DFT results

Task: estimate the HSE06 result for neutral Li in an interstitial position in Ga₅Al₂P₇ (space group R3m, No. 160) (42-atom cell, from the pure elements) (remark: doubtful: it includes the strain energy of another functional's geometry).
Answer: formation energy 0.88 eV

Q: What does HSE06 give for a (112̄0)-oriented LuPtP surface (space group P6̄m2, No. 187) (4.1 Å film) (remark: doubtful: it includes the strain energy of another functional's geometry)?
A: The surface energy σ is 1.52 J m⁻².

Task: estimate the r2SCAN result for neutral Li in an interstitial position in CuPt-ordered InGaSb₂ (28-atom cell, from the pure elements).
Answer: formation energy -0.12 eV

Task: estimate the HSE06+D3(BJ) result for Zr₃TiS₄Se₄ (space group Cm, No. 8).
Answer: theoretical bandgap 0.96 eV

Q: What does PET-OMat-S (machine-learned potential) give for Ti₂VGe₆ (space group C222, No. 21)?
A: The heat of formation is -0.33 eV per atom.

Q: What does r2SCAN give for Mo substituting for Sc (site 1 of 3) in Sc5HfN6 (space group C2/m) (1 in 15)?
A: The DOS near E_F (about ±0.4 eV) is 0.153 states/eV per atom.

Task: estimate the PBEsol result for NbWMo₃ (space group I4mm, No. 107).
Answer: heat of formation -0.06 eV per atom

Task: estimate the HSE06 result for a (110) film of Zr4FeAg (about 9 Å thick, with Hf for the outermost Zr).
Answer: theoretical bandgap 0.00 eV